Computed values

According to rev-vdW-DF2, a free-standing 1T-ZrSe2 monolayer with one Zr atom replaced by vanadium (remark: depends on the cell's size; not checked against measurements) has a formation energy when neutral (from bcc V and hcp Zr) of 2.65 eV. According to HSE06 on r²SCAN+rVV10 geometries, the 180° domain wall on (010) in polar orthorhombic (Pca21) HfO2 (0% a-axis and -3% b-axis strain transverse to the polar axis, tetragonal pattern maintained, polar layers in registry) (remark: not checked against measurements) has a calculated band gap (of a single domain, on the supercell's k-mesh) of 6.07 eV, a calculated band gap (with the walls, on the supercell's k-mesh) of 5.98 eV, an E_VBM − E_VBM(single domain) of 0.13 eV and a conduction band edge relative to a single domain's of 0.04 eV.